DFT results

ordered PdNiSi0.5Ge1.5 (#6), under biaxial strain of +2% in the (001) plane
functional: SevenNet-l3i5 (machine-learned potential)
elastic strain energy: 2.169 meV atom⁻¹
mean in-plane stress σ_∥ (positive = tensile): 1.129 GPa

GeSe3Sn2 (#164), under +1.5% shear between [11-20] and [0001]
functional: DFT (PBE)
elastic strain energy: 0.863 meV atom⁻¹
τ: 0.709 GPa

Hf2SSe2Te, sheet, +0.8% biaxial strain in its plane
functional: DFT (PBEsol)
elastic strain energy: 1.018 meV atom⁻¹
mean in-plane 2D stress (positive = tensile): 0.592 N/m

SnO, sheet, +2.4% uniaxial strain in its plane, at right angles to a shortest lattice vector
functional: PET-OMat-S (machine-learned potential)
elastic strain energy: 0.107 meV atom⁻¹
uniaxial stress (tension positive): 0.120 N/m